Calculated properties

* bare Si(001)-(2×1) surface, biaxial strain +3.0%, neutral In atom on Si's site, 2.51 nm² supercell: r²SCAN+rVV10 (remark: this method missed its lab check; a bare dimer is flat rather than buckled in some state; a structure isn't fully relaxed; on this stretched face a flat dimer may be lower; the reference has a trapped carrier, so it depends on that one's depth) segregation energy from the ninth to the top atomic layer, negative if favourable -1.63 eV, E_seg(9→3), inter-row site, negative = favourable -0.74 eV, segregation energy to the 4th atomic layer from the 9th, between the dimer rows (negative = energetically favored) -0.50 eV, E_seg(9→6), negative = favourable -0.16 eV